Neutral V_Pt (site 3 of 3) in Pd1 Pt5 (P4/mmm) (24-atom cell, Pt-rich) was studied in r²SCAN+SOC (remark: doubtful: it includes the strain energy of another functional's geometry), where its defect formation energy equals 0.88 eV. Within HSE, neutral V_C (site 2 of 4) in C8 Mo1 Nb1 Zr6 (C2/m) (48-atom cell, from the pure elements) (remark: doubtful: it includes the strain energy of another functional's geometry) is found to have a defect formation energy of 0.65 eV. Neutral V_Fe in LFP (LiFePO4) (Cmcm) (28-atom cell, from the pure elements) was studied in GGA-PBEsol, where its defect formation energy equals 0.56 eV. Within r²SCAN, neutral V_Ga (12-fold site) in Co1 Dy1 Ga5 (P4/mmm) (28-atom cell, from the pure elements) (remark: doubtful: the cells may be in different spin or electronic states, so their differences needn't come from the stated change) is found to have a defect formation energy of 0.10 eV. Neutral V_Cu (site 9 of 10) in Ag1 Cu19 (P-1) (40-atom cell, Ag-rich) was studied in r²SCAN+SOC (remark: doubtful: it includes the strain energy of another functional's geometry), where its defect formation energy equals 1.20 eV. Within optPBE-vdW, a neutral Na vacancy (site 1 of 4) in Na4FeO3 (Cc) (32-atom cell, from the pure elements) (remark: doubtful: it includes the strain energy of another functional's geometry) is found to have a defect formation energy of 1.44 eV. A neutral Hg-on-Cd antisite (site 3 of 5) in Cd5Hg2Se7 (P1) (28-atom cell, from the pure elements) was studied in HSE (remark: doubtful: it includes the strain energy of another functional's geometry), where its defect formation energy equals 0.91 eV. Neutral V_B in B2 O6 Sn1 Ti1 (R-3) (40-atom cell, from the pure elements) was studied in GGA-PBEsol, where its defect formation energy equals 5.38 eV. Neutral V_Pd in Cs1 H4 K1 Pd1 (I-4m2) (56-atom cell, from the pure elements) was studied in HSE, where its defect formation energy equals 2.28 eV. Neutral W_i in Mo1 S8 V2 W1 (P-6m2) (36-atom cell, from the pure elements) was studied in rVV10, where its defect formation energy equals 1.56 eV. Within GGA-PBEsol, neutral Vac_Ta (site 2 of 3) in C6 Hf2 Ta3 V1 (P3m1) (48-atom cell, from the pure elements) is found to have a defect formation energy of 5.84 eV. Neutral V_In in Ba2 In1 O1 Sr1 (P4/mmm) (40-atom cell, from the pure elements) was studied in r²SCAN+SOC (remark: doubtful), where its defect formation energy equals 1.84 eV. Neutral V_C (site 1 of 3) in C3 Nb2 Ta3 Ti1 (P3m1) (36-atom cell, from the pure elements) was studied in GGA-PBEsol, where its defect formation energy equals 3.08 eV. Within HSE, a neutral Ti interstitial in Ti3InN2 (P63/mmc) (48-atom cell, from the pure elements) (remark: doubtful: it includes the strain energy of another functional's geometry) is found to have a defect formation energy of 5.99 eV. Neutral V_Sb (site 2 of 5) in Ga6 P1 Sb5 (P3m1) (36-atom cell, from the pure elements) was studied in MACE-MPA-0+D3(BJ) (machine-learned potential) (remark: doubtful), where its defect formation energy equals 2.02 eV. Within GGA-PBEsol, a neutral W-on-Mo antisite in TaW6Mo (P4/mmm) (32-atom cell, from the pure elements) is found to have a defect formation energy of 0.01 eV.